## hydroxylated rutile SnO2(110) surface, terminal OH density 4.7 nm⁻² and bridging OH density 4.7 nm⁻², reaction O-[C3H9Si]* + HfCl4 → O-HfCl3* + [C3H9Si]Cl at a full inhibitor layer of (dimethylamino)trimethylsilane (bound by SiMe3(NMe2) + H* → SiC3H9* + C2H7N; 2.3 per nm²), 1.29 nm² cell
optB88-vdW//r²SCAN+rVV10 results
remark: not checked against measurements; sensitive to the slab's thickness
reaction energy with the products still adsorbed, referenced to the separated reactants: -0.04 eV
reaction energy between isolated reactants and isolated products: -0.05 eV

## bare TiN(100), reaction Si2Cl6 → Si(SiCl3)Cl2* + Cl* at a full inhibitor layer of aniline (bound by aniline → C6H6N* + ½ H2; 4.5 per nm²), less one molecule per cell,, 1.78 nm² cell
optB88-vdW//r²SCAN+rVV10 results
remark: not checked against measurements
reaction energy with the products still adsorbed, referenced to the separated reactants: -1.66 eV

## amorphous TiO2 with an OH density of 4.1 nm⁻² and an adsorbed O-Mo(CO)3(cht·H)* left by O-H* + Mo(cht)(CO)3, reaction Mo(CO)3(cht·H)* + H2 → MoH(CO)3(cht·H)* + H* (with that H on an atom that held the fragment), 1.46 nm² cell
rev-vdW-DF2//r²SCAN+rVV10 results
remark: not checked against measurements; one patch of a glass that a learned potential made
reaction energy with the products still adsorbed, referenced to the separated reactants: 0.23 eV

## bare C54-TiSi2(001), reaction C4H9S* → C4H9* + S* at a full inhibitor layer of butanethiol (bound by BuSH → C4H9S* + H*; 5.1 per nm²), 1.57 nm² cell
optB88-vdW//r²SCAN+rVV10 results
remark: r2SCAN+rVV10 missed its lab check on layers' densities and losses; the products may lie far above their lowest places; the slab has a lower form
E_rxn, adsorbed final state: 0.56 eV

## amorphous SiO2 with 4.1 OH per nm², reaction CoCp(CO)2 → Co(C5H5)(CO)* + CO (CoCp(CO)2 = dicarbonyl(cyclopentadienyl)cobalt) at a full inhibitor layer of acetic acid (bound by AcOH + OH* → C2H3O2* + H2O; 3.4 per nm²), 1.45 nm² cell
ωB97M-V//r²SCAN+rVV10 results
remark: not checked against measurements; one patch of a glass that a learned potential made; the slab has a lower form
reaction energy with the products still adsorbed, referenced to the separated reactants: 1.09 eV
reaction energy between isolated reactants and isolated products: 1.25 eV

## bare W(110) slab, reaction C8H20NSi* + H2 → SiMe2(nBu)(NMe2) + H* at a full inhibitor layer of butyl(dimethylamino)dimethylsilane (bound by SiMe2(nBu)(NMe2) → SiC8H20N* + ½ H2; 2.0 per nm²), 1.48 nm² cell
optB88-vdW//r²SCAN+rVV10 results
remark: r2SCAN+rVV10 missed its lab check on layers' densities and losses
reaction energy with the products still adsorbed, referenced to the separated reactants: -0.43 eV
reaction energy between isolated reactants and isolated products: 0.57 eV
desorption energy of the gaseous by-product: 1.00 eV

## amorphous InGaZnO4 with 6.9 OH per nm², reaction RuCp2 → Ru(C5H5)* + C5H5* (RuCp2 = bis(cyclopentadienyl)ruthenium), 1.16 nm² cell
HSE06-D3(BJ)//r²SCAN+rVV10 results
remark: not checked against measurements; one patch of a glass that a learned potential made; other bonds change too; the slab has a lower form
reaction energy with the products still adsorbed, referenced to the separated reactants: 1.16 eV

## bare Cu(111), reaction HfI4 → HfI3* + I* at a full inhibitor layer of butylphosphonic acid (bound by BuPO3H2 → PC4H10O3* + ½ H2; 5.4 per nm²), 1.48 nm² cell
rev-vdW-DF2//r²SCAN+rVV10 results
remark: not checked against measurements; a product has no bond to the surface, and might desorb; a surface atom is drawn up, over an unknown barrier; includes a rearrangement of the surface; the inhibitors move aside, over an unknown barrier
reaction energy with the products still adsorbed, referenced to the separated reactants: -0.53 eV